DFT results

formula & symmetry & method & calculated band gap [eV] \\
\hline
Ba3Ga2(HPO3)6 & R-3 & HSE06 & 7.05 \\
SrSnF6 & Fm-3m & HSE06 & 8.10 \\
LaAsTe & P4/nmm & HSE06 & 0.00 \\
AgInTiTe3 & P21/m & HSE06 & 0.18 \\